Computed values

We ran GGA-PBEsol on Zr$_3$Mo$_2$AlN$_6$ [P3m1, trigonal] (-1.5% [0001] uniaxial strain) and found that its density of states within about 0.4 eV of the Fermi level is 0.364 states/eV per atom, its energy relative to the unstrained cell is 4.278 meV/atom and its uniaxial stress, positive in tension is -8.602 GPa.
We ran GGA-PBEsol on Fe7Co4Ni3 [P4/mmm] (-2.25% uniaxial strain along [001], other dimensions held) and found that its density of states within about 0.4 eV of the Fermi level is 1.038 states/eV per atom, its spin polarisation near the Fermi level is -64.45 %, its largest spin moment on one atom is 2.692 μB and its uniaxial stress, positive in tension is -5.792 GPa.
We ran LAK on TaNbP$_2$ [Pmm2, orthorhombic] (25% unlike-species pairs, Pmm2 ordering) and found that its density of states within about 0.4 eV of the Fermi level is 0.171 states/eV per atom.
We ran SCAN on Ti2NbAl9 [C2/m] and found that its density of states within about 0.4 eV of the Fermi level is 0.343 states/eV per atom.